DFT results

[r²SCAN] Mg at the Σ9 (114)[1-10] symmetric tilt boundary in face-centred cubic Ir, boundary loaded with 0.8 solute atoms per nm² (remark: this method missed its lab check; a lower structure may exist): energy change on moving the solute from its most stable bulk Ir site to the most stable segregation site (negative if bound) = -0.73 eV